Ca2SF2 (space group P-3m1, no. 164) by PBEsol => elastic constant C33 131.6 GPa, elastic constant C44 50.03 GPa, Poisson's ratio (Voigt–Reuss–Hill average) 0.261, longitudinal sound velocity vl (polycrystalline) 6.583 km s⁻¹, aggregate shear-wave velocity VS 3.742 km s⁻¹, Debye temperature derived from elastic moduli 482.2 K
RuGe (space group P6/mmm, no. 191) by r2SCAN => elastic constant C33 312.9 GPa, elastic constant C44 87.59 GPa, Poisson's ratio (Voigt–Reuss–Hill average) 0.391
Bi3O4I (space group P4/mmm) by PBEsol => elastic constant C33 73.77 GPa, elastic constant C44 27.28 GPa, Poisson's ratio (Voigt–Reuss–Hill average) 0.273, longitudinal sound velocity vl (polycrystalline) 3.564 km s⁻¹, aggregate shear-wave velocity VS 1.991 km s⁻¹, Debye temperature derived from elastic moduli 248.2 K
MgY2Te4 (space group R-3m, no. 166), fixed MgBi2Te4 cell by rev-vdW-DF2 => elastic constant C33 44.01 GPa, elastic constant C44 13.07 GPa, Poisson's ratio (Voigt–Reuss–Hill average) 0.244
IrNiCu3Al5 (space group P4mm, no. 99) by r2SCAN => elastic constant C33 177.4 GPa, elastic constant C44 118.8 GPa, Poisson's ratio (Voigt–Reuss–Hill average) 0.332, longitudinal sound velocity vl (polycrystalline) 5.701 km s⁻¹, aggregate shear-wave velocity VS 2.856 km s⁻¹, Debye temperature derived from elastic moduli 408.0 K
SrNi2Si2 (space group I4/mmm, no. 139) by PBEsol => elastic constant C33 105.3 GPa, elastic constant C44 64.97 GPa, Poisson's ratio (Voigt–Reuss–Hill average) 0.247, longitudinal sound velocity vl (polycrystalline) 5.415 km s⁻¹, aggregate shear-wave velocity VS 3.139 km s⁻¹, Debye temperature derived from elastic moduli 410.2 K
Ti2ZnN (space group P63/mmc) by PBEsol => elastic constant C33 262.1 GPa, elastic constant C44 88.55 GPa, Poisson's ratio (Voigt–Reuss–Hill average) 0.232, longitudinal sound velocity vl (polycrystalline) 7.045 km s⁻¹, aggregate shear-wave velocity VS 4.162 km s⁻¹, Debye temperature derived from elastic moduli 587.5 K
Hf3GeO8 (space group I-42m, no. 121), fixed Hf3SiO8 cell by HISS+SOC => elastic constant C33 414.1 GPa, elastic constant C44 29.97 GPa, Poisson's ratio (Voigt–Reuss–Hill average) 0.378, longitudinal sound velocity vl (polycrystalline) 6.081 km s⁻¹, aggregate shear-wave velocity VS 2.692 km s⁻¹, Debye temperature derived from elastic moduli 413.9 K
Na3VSSe3 (space group R3m, no. 160) by HSE12s => elastic constant C33 12.31 GPa, elastic constant C44 6.61 GPa, Poisson's ratio (Voigt–Reuss–Hill average) 0.324, longitudinal sound velocity vl (polycrystalline) 2.658 km s⁻¹, aggregate shear-wave velocity VS 1.357 km s⁻¹, Debye temperature derived from elastic moduli 129.0 K
CsKOsO4 (space group I-4, no. 82) by BLYP => elastic constant C33 20.38 GPa, elastic constant C44 3.12 GPa, Poisson's ratio (Voigt–Reuss–Hill average) 0.357, longitudinal sound velocity vl (polycrystalline) 2.376 km s⁻¹, aggregate shear-wave velocity VS 1.121 km s⁻¹, Debye temperature derived from elastic moduli 124.4 K
NbTa2SiC4 (space group P3m1, no. 156) by PBEsol => elastic constant C33 334.8 GPa, elastic constant C44 56.15 GPa, Poisson's ratio (Voigt–Reuss–Hill average) 0.339, longitudinal sound velocity vl (polycrystalline) 6.092 km s⁻¹, aggregate shear-wave velocity VS 3.007 km s⁻¹, Debye temperature derived from elastic moduli 427.9 K
CaHgPH (space group R-3m) by r2SCAN => elastic constant C33 86.30 GPa, elastic constant C44 36.42 GPa, Poisson's ratio (Voigt–Reuss–Hill average) 0.234, longitudinal sound velocity vl (polycrystalline) 4.213 km s⁻¹, aggregate shear-wave velocity VS 2.481 km s⁻¹, Debye temperature derived from elastic moduli 307.6 K
ordered Cs1.5Rb0.5Se (space group P-4m2, no. 115) by LDA => elastic constant C33 27.63 GPa, elastic constant C44 2.16 GPa, Poisson's ratio (Voigt–Reuss–Hill average) 0.396, longitudinal sound velocity vl (polycrystalline) 2.385 km s⁻¹, aggregate shear-wave velocity VS 0.991 km s⁻¹, Debye temperature derived from elastic moduli 94.50 K
BaCaSbH (space group P6_3mc, no. 186) by optB88-vdW => elastic constant C33 33.62 GPa, elastic constant C44 19.22 GPa, Poisson's ratio (Voigt–Reuss–Hill average) 0.289, longitudinal sound velocity vl (polycrystalline) 3.512 km s⁻¹, aggregate shear-wave velocity VS 1.912 km s⁻¹, Debye temperature derived from elastic moduli 199.1 K
Nb2RuAl3 (space group P6_3/mmc, no. 194) by HISS => elastic constant C33 323.3 GPa, elastic constant C44 128.4 GPa, Poisson's ratio (Voigt–Reuss–Hill average) 0.270, longitudinal sound velocity vl (polycrystalline) 7.028 km s⁻¹, aggregate shear-wave velocity VS 3.945 km s⁻¹, Debye temperature derived from elastic moduli 528.0 K
CoAl5 (space group P4/mmm) by PBEsol => elastic constant C33 166.5 GPa, elastic constant C44 35.46 GPa, Poisson's ratio (Voigt–Reuss–Hill average) 0.286, longitudinal sound velocity vl (polycrystalline) 6.824 km s⁻¹, aggregate shear-wave velocity VS 3.738 km s⁻¹, Debye temperature derived from elastic moduli 507.9 K